Relaxed structures from a DFT study of Zn on Zr's site at the prismatic ⟨a⟩ edge dislocation in Zr (P63/mmc)

They can include metastable forms and reference structures, such as a clean host or a free molecule. Learned potentials proposed many of the starting structures, and made any amorphous part.

The defect in the dipole's cell (ZnZr647), relaxed in PBEsol with the first 416 atoms held:
648
Lattice="42.8226 0 0 1.4974 33.2304 0 0 0 10.2462" pbc="T T T"
Zr 35.514 1.585 0.002
Zr 22.397 1.718 0.001
Zr 38.797 1.658 0.001
Zr 19.105 1.843 0.001
Zr 42.098 1.768 0.001
Zr 2.595 1.905 0.001
Zr 5.899 1.98 0.001
Zr 9.207 1.999 0
Zr 12.515 1.992 0
Zr 15.815 1.95 0.001
Zr 27.325 4.314 0.002
Zr 30.59 4.271 0.002
Zr 33.858 4.281 0.002
Zr 37.131 4.336 0.002
Zr 24.057 4.397 0.002
Zr 40.414 4.427 0.001
Zr 20.778 4.509 0.001
Zr 0.894 4.551 0.001
Zr 17.471 4.646 0.001
Zr 4.231 4.682 0.001
Zr 7.544 4.727 0
Zr 10.853 4.735 0
Zr 14.162 4.714 0.001
Zr 28.981 7.032 0.002
Zr 32.212 7.011 0.002
Zr 35.45 7.041 0.002
Zr 25.745 7.098 0.002
Zr 38.702 7.116 0.001
Zr 22.488 7.199 0.002
Zr 41.988 7.227 0.001
Zr 19.185 7.325 0.002
Zr 2.51 7.369 0
Zr 5.886 7.537 -0.001
Zr 15.815 7.493 0.002
Zr 9.193 7.571 0
Zr 12.492 7.559 0
Zr 27.467 9.833 0.002
Zr 30.615 9.784 0.002
Zr 33.768 9.786 0.002
Zr 36.917 9.84 0.002
Zr 24.33 9.92 0.002
Zr 40.05 9.937 0.001
Zr 21.213 10.041 0.002
Zr 43.151 10.082 0
Zr 18.153 10.219 0.001
Zr 3.355 10.304 0
Zr 6.324 10.525 0
Zr 15.158 10.459 0
Zr 9.267 10.57 -0.001
Zr 12.204 10.558 0.001
Zr 41.447 12.831 0.001
Zr 1.659 13.036 0
Zr 19.847 12.976 0.001
Zr 4.687 13.236 0
Zr 16.818 13.181 0.001
Zr 7.727 13.33 0
Zr 10.751 13.344 0
Zr 13.777 13.309 0.001
Zr 42.86 15.772 0.001
Zr 18.414 15.911 0.001
Zr 3.085 15.954 0
Zr 15.351 16.044 0
Zr 6.154 16.076 0
Zr 9.221 16.135 0
Zr 12.281 16.124 0
Zr 1.485 18.677 0.001
Zr 4.565 18.797 0
Zr 16.923 18.771 0
Zr 7.654 18.88 0
Zr 10.747 18.906 0
Zr 13.839 18.861 0
Zr 2.952 21.513 0.001
Zr 6.061 21.604 0
Zr 12.302 21.647 0
Zr 15.416 21.59 0
Zr 9.18 21.653 0
Zr 1.312 24.213 0.001
Zr 4.434 24.31 0.001
Zr 17.028 24.303 0
Zr 7.579 24.374 0
Zr 10.735 24.395 0
Zr 13.888 24.37 0
Zr 2.624 26.989 0.001
Zr 5.873 27.066 0.001
Zr 9.109 27.109 0
Zr 12.341 27.111 0
Zr 15.57 27.069 0
Zr 43.692 29.613 0.001
Zr 4.163 29.723 0.001
Zr 17.263 29.738 0
Zr 7.441 29.791 0
Zr 10.717 29.817 0
Zr 13.992 29.8 0
Zr 41.984 32.232 0.001
Zr 22.217 32.285 0.001
Zr 2.478 32.367 0.001
Zr 18.929 32.405 0.001
Zr 5.774 32.464 0.001
Zr 9.064 32.509 0
Zr 12.359 32.514 0
Zr 15.648 32.483 0.001
Zr 37.167 0.782 2.563
Zr 20.722 0.927 2.562
Zr 40.465 0.885 2.563
Zr 0.959 1.019 2.562
Zr 17.437 1.04 2.562
Zr 4.252 1.104 2.562
Zr 7.548 1.144 2.562
Zr 10.858 1.146 2.562
Zr 14.158 1.115 2.562
Zr 28.945 3.427 2.563
Zr 32.221 3.416 2.563
Zr 35.497 3.45 2.563
Zr 25.674 3.481 2.563
Zr 38.778 3.525 2.563
Zr 22.4 3.577 2.563
Zr 42.074 3.641 2.563
Zr 19.111 3.702 2.562
Zr 2.565 3.772 2.562
Zr 5.868 3.815 2.562
Zr 9.192 3.811 2.562
Zr 12.52 3.81 2.562
Zr 15.829 3.793 2.562
Zr 30.59 6.118 2.563
Zr 33.822 6.127 2.563
Zr 24.126 6.227 2.563
Zr 27.36 6.154 2.563
Zr 37.06 6.177 2.563
Zr 20.871 6.325 2.563
Zr 40.314 6.259 2.563
Zr 0.78 6.364 2.562
Zr 4.149 6.444 2.561
Zr 7.514 6.436 2.561
Zr 10.855 6.436 2.562
Zr 14.204 6.439 2.563
Zr 17.565 6.43 2.563
Zr 32.183 8.837 2.564
Zr 25.886 8.916 2.563
Zr 29.029 8.854 2.564
Zr 35.339 8.866 2.564
Zr 38.481 8.937 2.563
Zr 22.765 9.011 2.563
Zr 41.598 9.038 2.562
Zr 19.672 9.122 2.563
Zr 1.852 9.156 2.561
Zr 7.788 9.242 2.561
Zr 10.742 9.245 2.56
Zr 13.693 9.245 2.559
Zr 4.849 9.253 2.56
Zr 16.643 9.253 2.563
Zr 36.851 11.641 2.563
Zr 24.39 11.719 2.563
Zr 39.957 11.738 2.563
Zr 21.299 11.835 2.563
Zr 43.042 11.869 2.562
Zr 3.256 12.031 2.561
Zr 18.245 11.991 2.562
Zr 6.252 12.135 2.561
Zr 9.245 12.12 2.561
Zr 12.247 12.128 2.562
Zr 15.234 12.129 2.562
Zr 41.419 14.58 2.563
Zr 19.847 14.716 2.562
Zr 1.649 14.751 2.562
Zr 4.686 14.91 2.562
Zr 16.806 14.877 2.562
Zr 7.721 14.977 2.562
Zr 10.741 14.984 2.562
Zr 13.764 14.97 2.562
Zr 42.862 17.494 2.562
Zr 18.396 17.64 2.562
Zr 3.083 17.668 2.562
Zr 6.146 17.778 2.561
Zr 9.209 17.829 2.561
Zr 12.265 17.821 2.561
Zr 15.333 17.754 2.562
Zr 1.455 20.429 2.563
Zr 16.929 20.532 2.562
Zr 4.534 20.555 2.562
Zr 7.631 20.631 2.562
Zr 13.832 20.615 2.561
Zr 10.731 20.654 2.562
Zr 2.863 23.314 2.562
Zr 6 23.404 2.562
Zr 12.303 23.443 2.561
Zr 15.45 23.387 2.561
Zr 9.15 23.45 2.561
Zr 43.78 26.027 2.563
Zr 4.234 26.131 2.562
Zr 17.187 26.119 2.561
Zr 7.483 26.199 2.562
Zr 10.718 26.221 2.562
Zr 13.95 26.192 2.561
Zr 42.052 28.706 2.563
Zr 2.528 28.824 2.562
Zr 18.88 28.819 2.561
Zr 5.808 28.908 2.562
Zr 15.611 28.906 2.561
Zr 9.079 28.956 2.562
Zr 12.346 28.957 2.561
Zr 40.349 31.346 2.563
Zr 20.542 31.496 2.562
Zr 43.67 31.486 2.562
Zr 4.143 31.59 2.562
Zr 17.265 31.596 2.562
Zr 7.425 31.656 2.562
Zr 10.708 31.683 2.562
Zr 13.991 31.662 2.562
Zr 35.515 1.585 5.125
Zr 22.397 1.718 5.124
Zr 38.797 1.658 5.125
Zr 19.105 1.843 5.124
Zr 42.098 1.768 5.124
Zr 2.595 1.905 5.124
Zr 5.899 1.98 5.124
Zr 9.207 1.999 5.123
Zr 12.515 1.992 5.123
Zr 15.815 1.95 5.124
Zr 27.325 4.314 5.125
Zr 30.59 4.271 5.125
Zr 33.857 4.28 5.125
Zr 37.131 4.336 5.125
Zr 24.057 4.397 5.125
Zr 40.414 4.427 5.124
Zr 20.778 4.509 5.124
Zr 0.894 4.551 5.124
Zr 17.471 4.646 5.124
Zr 4.231 4.682 5.124
Zr 7.544 4.728 5.123
Zr 10.853 4.735 5.123
Zr 14.162 4.714 5.124
Zr 28.981 7.032 5.125
Zr 32.212 7.011 5.125
Zr 35.45 7.041 5.125
Zr 25.745 7.098 5.125
Zr 38.702 7.116 5.125
Zr 22.489 7.199 5.125
Zr 41.988 7.227 5.124
Zr 19.185 7.325 5.125
Zr 2.51 7.369 5.123
Zr 5.886 7.537 5.122
Zr 15.815 7.493 5.125
Zr 9.193 7.571 5.123
Zr 12.492 7.559 5.123
Zr 27.467 9.833 5.125
Zr 30.615 9.784 5.125
Zr 33.768 9.786 5.125
Zr 36.917 9.84 5.125
Zr 24.33 9.92 5.125
Zr 40.05 9.937 5.124
Zr 21.213 10.041 5.125
Zr 43.151 10.082 5.123
Zr 18.153 10.219 5.124
Zr 3.355 10.304 5.123
Zr 6.324 10.525 5.123
Zr 15.158 10.459 5.123
Zr 9.267 10.57 5.123
Zr 12.204 10.558 5.124
Zr 41.447 12.831 5.124
Zr 1.659 13.036 5.123
Zr 19.847 12.975 5.125
Zr 4.687 13.236 5.123
Zr 16.818 13.181 5.124
Zr 7.727 13.33 5.123
Zr 10.75 13.344 5.123
Zr 13.776 13.309 5.124
Zr 42.86 15.772 5.124
Zr 18.414 15.911 5.124
Zr 3.085 15.954 5.123
Zr 15.351 16.044 5.124
Zr 6.154 16.076 5.123
Zr 9.221 16.135 5.123
Zr 12.281 16.124 5.123
Zr 1.485 18.677 5.124
Zr 4.565 18.797 5.123
Zr 16.923 18.771 5.124
Zr 7.654 18.88 5.123
Zr 10.747 18.906 5.123
Zr 13.839 18.861 5.123
Zr 2.952 21.513 5.124
Zr 6.061 21.604 5.123
Zr 12.302 21.647 5.123
Zr 15.416 21.59 5.123
Zr 9.18 21.653 5.123
Zr 1.312 24.213 5.125
Zr 4.434 24.31 5.124
Zr 17.028 24.303 5.123
Zr 7.579 24.374 5.123
Zr 10.735 24.395 5.123
Zr 13.888 24.37 5.123
Zr 2.624 26.989 5.124
Zr 5.873 27.066 5.124
Zr 9.109 27.109 5.123
Zr 12.341 27.111 5.123
Zr 15.57 27.069 5.123
Zr 43.693 29.613 5.124
Zr 4.163 29.723 5.124
Zr 17.263 29.738 5.123
Zr 7.441 29.791 5.123
Zr 10.717 29.817 5.123
Zr 13.992 29.8 5.123
Zr 41.984 32.232 5.124
Zr 22.217 32.285 5.124
Zr 2.478 32.367 5.124
Zr 18.929 32.405 5.124
Zr 5.774 32.464 5.124
Zr 9.064 32.509 5.124
Zr 12.359 32.514 5.123
Zr 15.648 32.483 5.124
Zr 37.167 0.782 7.686
Zr 20.722 0.927 7.685
Zr 40.465 0.885 7.686
Zr 0.959 1.019 7.685
Zr 17.437 1.04 7.685
Zr 4.252 1.104 7.685
Zr 7.547 1.144 7.685
Zr 10.857 1.146 7.685
Zr 14.158 1.115 7.685
Zr 28.945 3.427 7.686
Zr 32.221 3.416 7.686
Zr 35.497 3.45 7.686
Zr 25.674 3.481 7.686
Zr 38.778 3.526 7.686
Zr 22.4 3.577 7.686
Zr 42.074 3.641 7.686
Zr 19.111 3.702 7.685
Zr 2.565 3.772 7.686
Zr 5.868 3.815 7.685
Zr 9.192 3.811 7.685
Zr 12.52 3.81 7.685
Zr 15.829 3.793 7.685
Zr 30.59 6.118 7.686
Zr 33.822 6.127 7.686
Zr 24.126 6.227 7.686
Zr 27.36 6.154 7.686
Zr 37.06 6.177 7.686
Zr 20.871 6.325 7.686
Zr 40.314 6.259 7.686
Zr 0.78 6.364 7.685
Zr 4.149 6.444 7.684
Zr 7.513 6.436 7.684
Zr 10.855 6.436 7.685
Zr 14.203 6.439 7.686
Zr 17.565 6.43 7.686
Zr 32.183 8.837 7.687
Zr 25.886 8.916 7.686
Zr 29.029 8.854 7.687
Zr 35.339 8.866 7.687
Zr 38.481 8.937 7.686
Zr 22.765 9.011 7.686
Zr 41.598 9.038 7.685
Zr 19.672 9.122 7.686
Zr 1.852 9.156 7.684
Zr 7.788 9.242 7.684
Zr 10.742 9.245 7.683
Zr 13.693 9.245 7.682
Zr 4.849 9.253 7.683
Zr 16.643 9.253 7.686
Zr 36.851 11.641 7.686
Zr 24.39 11.719 7.686
Zr 39.957 11.738 7.686
Zr 21.299 11.835 7.686
Zr 43.042 11.869 7.685
Zr 3.256 12.031 7.684
Zr 18.245 11.991 7.685
Zr 6.252 12.135 7.684
Zr 9.245 12.12 7.684
Zr 12.247 12.129 7.685
Zr 15.234 12.129 7.685
Zr 41.419 14.58 7.686
Zr 19.847 14.716 7.685
Zr 1.649 14.751 7.685
Zr 4.686 14.91 7.685
Zr 16.806 14.877 7.685
Zr 7.721 14.977 7.685
Zr 10.741 14.984 7.685
Zr 13.764 14.969 7.685
Zr 42.862 17.494 7.685
Zr 18.396 17.64 7.685
Zr 3.083 17.668 7.685
Zr 6.146 17.778 7.684
Zr 9.209 17.829 7.684
Zr 12.265 17.821 7.684
Zr 15.333 17.754 7.685
Zr 1.455 20.429 7.686
Zr 16.929 20.532 7.684
Zr 4.534 20.555 7.685
Zr 7.631 20.631 7.685
Zr 13.832 20.615 7.684
Zr 10.731 20.654 7.685
Zr 2.863 23.314 7.685
Zr 6 23.404 7.685
Zr 12.303 23.443 7.684
Zr 15.45 23.387 7.684
Zr 9.15 23.45 7.684
Zr 43.78 26.027 7.686
Zr 4.234 26.131 7.685
Zr 17.187 26.119 7.684
Zr 7.483 26.199 7.685
Zr 10.719 26.221 7.684
Zr 13.95 26.192 7.684
Zr 42.052 28.706 7.686
Zr 2.528 28.824 7.685
Zr 18.88 28.819 7.685
Zr 5.808 28.908 7.685
Zr 15.611 28.906 7.684
Zr 9.079 28.956 7.684
Zr 12.346 28.957 7.685
Zr 40.349 31.346 7.686
Zr 20.542 31.496 7.685
Zr 43.67 31.486 7.686
Zr 4.143 31.59 7.685
Zr 17.265 31.596 7.685
Zr 7.425 31.656 7.685
Zr 10.708 31.683 7.685
Zr 13.991 31.662 7.685
Zr 32.232 1.546 0.002
Zr 25.674 1.62 0.001
Zr 28.949 1.56 0.001
Zr 29.076 12.607 0.001
Zr 32.178 12.576 0.001
Zr 35.278 12.614 0.001
Zr 25.98 12.687 0.001
Zr 38.374 12.695 0.001
Zr 22.894 12.797 0.001
Zr 30.637 15.401 0.001
Zr 36.758 15.469 0.004
Zr 24.502 15.563 0.003
Zr 39.819 15.589 0.002
Zr 21.459 15.732 0.002
Zr 35.176 18.243 0.001
Zr 26.081 18.316 0.005
Zr 29.141 18.255 0.008
Zr 32.142 18.252 0.005
Zr 38.213 18.343 0.002
Zr 41.251 18.514 0
Zr 19.997 18.652 0
Zr 33.644 21.071 0.002
Zr 21.605 21.378 -0.001
Zr 42.685 21.39 0.003
Zr 18.517 21.498 0
Zr 26.279 23.95 0.037
Zr 35.026 23.984 0.04
Zr 37.992 23.971 0.021
Zr 23.247 24.095 0.007
Zr 41.026 24.097 0.003
Zr 20.153 24.205 0
Zr 25.398 26.773 -0.001
Zr 28.788 26.755 0.018
Zr 32.117 26.758 0.011
Zr 35.48 26.784 0.002
Zr 38.842 26.782 0
Zr 22.07 26.891 0.004
Zr 42.173 26.883 0.004
Zr 18.808 26.99 0.002
Zr 27.126 29.408 0.004
Zr 33.764 29.396 0.006
Zr 37.091 29.413 0.003
Zr 23.835 29.502 0.001
Zr 40.384 29.48 0
Zr 20.54 29.638 0.001
Zr 28.789 32.101 0.001
Zr 32.091 32.075 0.001
Zr 35.396 32.082 0.002
Zr 38.69 32.141 0.001
Zr 25.509 32.167 0.002
Zr 30.637 21.221 0.158
Zr 27.292 0.735 2.563
Zr 30.579 0.712 2.563
Zr 33.874 0.723 2.563
Zr 24.013 0.806 2.562
Zr 27.494 11.633 2.563
Zr 30.609 11.583 2.563
Zr 33.733 11.586 2.563
Zr 32.161 14.327 2.563
Zr 29.065 14.365 2.563
Zr 35.248 14.373 2.563
Zr 25.985 14.453 2.562
Zr 38.339 14.457 2.563
Zr 22.904 14.558 2.562
Zr 30.619 17.114 2.562
Zr 33.677 17.107 2.562
Zr 27.55 17.183 2.562
Zr 36.747 17.19 2.562
Zr 24.48 17.302 2.562
Zr 39.814 17.316 2.563
Zr 21.437 17.476 2.562
Zr 29.099 19.939 2.562
Zr 32.148 19.915 2.562
Zr 35.153 19.922 2.562
Zr 26.072 20.035 2.562
Zr 38.196 20.044 2.563
Zr 23.054 20.232 2.561
Zr 41.224 20.245 2.563
Zr 20.01 20.413 2.562
Zr 27.855 22.717 2.562
Zr 33.42 22.672 2.562
Zn 30.637 22.778 2.562
Zr 36.462 22.751 2.563
Zr 24.786 22.97 2.562
Zr 39.494 22.976 2.564
Zr 21.715 23.167 2.561
Zr 42.561 23.182 2.563
Zr 18.592 23.297 2.561
Zr 30.504 25.597 2.562
Zr 27.141 25.713 2.562
Zr 33.806 25.69 2.562
Zr 37.103 25.731 2.564
Zr 23.774 25.889 2.562
Zr 40.459 25.89 2.564
Zr 20.455 26.012 2.561
Zr 28.809 28.494 2.563
Zr 32.077 28.482 2.562
Zr 35.415 28.518 2.563
Zr 25.48 28.564 2.562
Zr 38.73 28.567 2.563
Zr 22.162 28.708 2.562
Zr 30.43 31.226 2.563
Zr 33.731 31.227 2.563
Zr 27.137 31.258 2.563
Zr 37.048 31.262 2.563
Zr 23.839 31.368 2.562
Zr 30.636 21.22 4.965
Zr 32.232 1.546 5.125
Zr 25.674 1.62 5.125
Zr 28.949 1.56 5.126
Zr 29.076 12.607 5.124
Zr 32.178 12.576 5.124
Zr 35.278 12.614 5.124
Zr 25.98 12.687 5.124
Zr 38.374 12.695 5.125
Zr 22.894 12.797 5.125
Zr 30.637 15.401 5.123
Zr 33.687 15.412 5.128
Zr 27.574 15.47 5.127
Zr 36.758 15.468 5.122
Zr 24.502 15.563 5.122
Zr 39.819 15.589 5.124
Zr 21.459 15.731 5.123
Zr 35.175 18.243 5.122
Zr 26.081 18.315 5.12
Zr 29.141 18.255 5.116
Zr 32.142 18.251 5.118
Zr 38.213 18.343 5.124
Zr 23.049 18.488 5.126
Zr 41.251 18.514 5.125
Zr 19.998 18.652 5.125
Zr 27.646 21.046 5.13
Zr 33.643 21.071 5.121
Zr 36.627 21.09 5.128
Zr 24.647 21.213 5.136
Zr 39.633 21.23 5.131
Zr 21.605 21.378 5.124
Zr 42.685 21.39 5.124
Zr 18.517 21.498 5.123
Zr 26.278 23.95 5.087
Zr 32.12 23.962 5.148
Zr 35.027 23.986 5.087
Zr 37.992 23.971 5.108
Zr 23.247 24.095 5.116
Zr 41.026 24.097 5.125
Zr 20.153 24.205 5.123
Zr 25.398 26.773 5.125
Zr 28.789 26.756 5.108
Zr 32.118 26.759 5.113
Zr 35.48 26.784 5.125
Zr 38.842 26.781 5.128
Zr 22.07 26.891 5.12
Zr 42.173 26.883 5.123
Zr 18.808 26.99 5.122
Zr 27.126 29.408 5.122
Zr 30.436 29.411 5.132
Zr 33.764 29.396 5.12
Zr 37.091 29.413 5.124
Zr 23.835 29.502 5.124
Zr 40.385 29.48 5.126
Zr 20.54 29.638 5.123
Zr 28.789 32.1 5.125
Zr 32.091 32.075 5.126
Zr 35.397 32.081 5.124
Zr 38.69 32.141 5.125
Zr 25.509 32.167 5.124
Zr 29.161 23.961 5.184
Zr 27.29 0.733 7.686
Zr 30.583 0.709 7.686
Zr 33.876 0.721 7.686
Zr 24.011 0.805 7.686
Zr 27.493 11.631 7.686
Zr 30.61 11.58 7.686
Zr 33.734 11.585 7.686
Zr 32.161 14.327 7.686
Zr 29.063 14.363 7.686
Zr 35.253 14.374 7.686
Zr 25.982 14.452 7.686
Zr 38.34 14.457 7.686
Zr 22.903 14.557 7.685
Zr 30.618 17.11 7.685
Zr 33.671 17.125 7.685
Zr 27.558 17.193 7.685
Zr 36.746 17.179 7.685
Zr 24.486 17.29 7.685
Zr 39.814 17.312 7.686
Zr 21.438 17.471 7.685
Zr 29.158 19.913 7.684
Zr 32.096 19.913 7.685
Zr 35.148 19.919 7.685
Zr 26.081 20.015 7.685
Zr 38.199 20.036 7.686
Zr 23.048 20.23 7.685
Zr 41.228 20.249 7.686
Zr 20.009 20.415 7.685
Zr 27.699 22.713 7.686
Zr 30.653 22.655 7.684
Zr 33.596 22.662 7.684
Zr 36.521 22.747 7.687
Zr 24.759 23.011 7.684
Zr 39.495 22.999 7.687
Zr 21.71 23.173 7.684
Zr 42.562 23.181 7.686
Zr 18.59 23.296 7.684
Zr 33.771 25.649 7.687
Zr 27.162 25.678 7.686
Zr 30.476 25.666 7.686
Zr 37.09 25.712 7.687
Zr 23.739 25.896 7.685
Zr 40.471 25.899 7.687
Zr 20.447 26.018 7.684
Zr 28.779 28.484 7.686
Zr 32.108 28.474 7.686
Zr 35.412 28.502 7.686
Zr 25.475 28.56 7.685
Zr 38.722 28.559 7.686
Zr 22.158 28.706 7.685
Zr 30.43 31.226 7.686
Zr 33.739 31.218 7.686
Zr 27.132 31.255 7.686
Zr 37.048 31.256 7.686
Zr 23.837 31.367 7.686
Zr 33.686 15.412 10.242
Zr 27.574 15.47 10.244
Zr 23.049 18.488 10.245
Zr 27.646 21.045 10.24
Zr 36.628 21.089 10.245
Zr 24.647 21.214 10.234
Zr 39.633 21.23 10.242
Zr 29.162 23.96 10.186
Zr 32.12 23.96 10.228
Zr 30.435 29.411 10.241
